First-principles data

| crystal | case | theory | remark | result |
|---|---|---|---|---|
| free-standing (001) slab of polar orthorhombic (Pca21) HfO2 with 3 cation layers | P along c, 1 F⁻ adsorbed on the P+ surface and 1 F substituting for O on the P− surface per 26 Å² | LDA on r2SCAN+rVV10 geometries | not checked against measurements; the bare film is only metastable | energy change relative to the clean slab per surface charge pair added, with HF uptake and H2O release (negative if favourable) -4.313 eV |
| free-standing (001) slab of polar orthorhombic (Pca21) ZrO2 with 6 cation layers | c-axis polarization, per 27 Å² cell: 1 extra F⁻ on the positive side, 1 extra H⁺ on the negative side | HSE06 on r2SCAN+rVV10 geometries | not checked against measurements; rough, as the bare film leaves this phase | total-energy change per pair of compensating surface charges, relative to the bare film, with HF consumed (negative if favored) -0.673 eV |